{"formula": "Al3 Ni2", "sg": "P-3m1, trigonal", "case": "one P atom captured by the Ni monovacancy, P with 8 Al and 3 Ni neighbors", "xc": "RPBE on rescaled r²SCAN geometries", "remark": "not checked against measurements", "binding energy of interstitial P to the vacancy (positive if they attract, without zero-point energy) [eV]": 0.92, "binding energy of interstitial P to the vacancy (positive if they attract, with zero-point energy from r2SCAN) [eV]": 0.93}